DFT results

Q: What does r2SCAN give for Sr₄LaO(BO₃)₃ (space group Cm, No. 8)?
A: The single-crystal elastic constant C46 is 4.9 GPa.